Simulation summary

Crystal	Symmetry	Case	Functional	Remark	Segregation energy at the site closest to the fault plane (negative = bound) [eV]
Ta (tantalum)	Im-3m, No. 229	Cu substituting for Ta at the unstable stacking fault for 1/2[1-11] slip on (110)	RPBE on r2SCAN geometries	not checked against measurements	-0.104